Computed values

Calculations on the (31-3) surface of ScAl3N4 (space group Cm) with r2SCAN yield a surface energy of 1.93 J/m².

Calculations on the (012) facet of Sr2BeSb2 (space group No. 59) with r2SCAN+rVV10 yield a surface energy of 0.64 J/m².

With r2SCAN+rVV10, we obtain for the (011) facet of NbO(PO4) (space group No. 19) (remark: perhaps lowered by a distortion) a surface energy of 1.02 J/m².

Calculations on the (01-12) facet of Mg6PdTi5Br36 (space group No. 150) with r2SCAN yield a surface energy of 0.13 J/m².